Simulation summary

aluminum boride Al3B8 [Pmmm]; r2SCAN meta-GGA; ρ: 2.79 g/cc; cohesive energy: 5.43 eV atom⁻¹; DOS(EF): 0.192 per eV per atom
Ta3B4 [Immm]; r2SCAN meta-GGA; ρ: 13.49 g/cc; energy relative to the most stable decomposition products: 0 meV/atom; cohesive energy: 7.77 eV atom⁻¹; DOS(EF): 0.24 per eV per atom [expt.: density = 13.6 g/cm³ (given as specific gravity)]